Computed values

Compound & Symmetry & Theory & Calculated band-gap energy [eV] \\
\hline
Nb$_{5}$Zn & No. 189 & r2SCAN+SOC & 0.00 \\